Computed values

With r2SCAN meta-GGA, we obtain for Y2ScRu2 in Immm a formation energy of -0.38 eV per atom. With r2SCAN meta-GGA, we obtain for intermetallic Nb2Cr in #139 a formation energy of 0.14 eV per atom.